First-principles data

Fe2CaSi2 in I4/mmm was studied in r2SCAN, where its magnetic moment equals 0.00 Bohr magnetons per atom. Cr3TaSe8 in P63/mmc was studied in r2SCAN, where its magnetic moment equals 0.00 Bohr magnetons per atom.